Simulation summary

Within PET-OMat-S (machine-learned potential), PtNiSiGe [P4mm] is found to have an energy of mixing from PtNiSi2 and PtNiGe2 in the P4mm structure of 10.82 meV/atom.
A neutral N vacancy (next to 4 Si) in SnSi5N8 [R-3m] (28-atom cell) was studied in mBJ, where its net spin moment of the cell equals 1 μB and its largest spin moment on one atom equals 0.251 μB.
Within DFT-LDA, a substitutional gallium impurity at the germanium site (GaGe) in GeSiO$_{4}$ [C222$_{1}$] (1 in 4) is found to have a net spin moment of the cell of 1 μB and a largest spin moment on one atom of 0.179 μB.
Within MACE-MPA-0 (machine-learned potential), Mg$_{2}$CdZn$_{3}$O$_{6}$ [P31m] is found to have a shear modulus (Hill average) of 34.58 GPa, a Young's modulus (Hill average) of 94.08 GPa, a highest zone-centre vibration of the computed cell of 541.5 cm⁻¹, an energy of mixing from CdZnO2 and MgZnO2 in the P3m1 structure of -7.128 meV/atom, a Poisson's ratio (Hill average) of 0.360 and a longitudinal speed of sound in a polycrystal of 5.719 km/s.
Within r²SCAN, In$_{3}$AlAs$_{2}$PSb [Amm2] is found to have a mean distance from As to its 4 nearest neighbours of 2.611 Å.
Within DFT-LDA, a two-dimensional crystal of monoclinic ordered Mg$_{0.5}$Cd$_{0.5}$Cl$_2$ [C2/m, #12] (2-layer) is found to have an ionization potential of 8.24 eV.
Experimentally, MgSnO3 (R-3) has a = 5.234 Å (rhombohedral). ilmenite-type MgSnO$_{3}$ was studied in GGA-PBE, where its lattice constant a equals 5.330 Å, its lattice constant c equals 14.28 Å, its density equals 5.416 g/cm³, its mean distance to the nearest neighbour equals 2.063 Å and its shortest distance between two atoms equals 2.059 Å.
Within DFT-LDA, a neutral silicon vacancy (VSi) (6-fold site) in Ge$_{3}$Si$_{3}$N$_{8}$ [R$\bar{3}$m] (28-atom cell) (remark: doubtful: the moment doesn't fit the electron count, so bands are partly filled on this k-mesh) is found to have a net spin moment of the cell of 2.381 μB and a largest spin moment on one atom of 0.233 μB.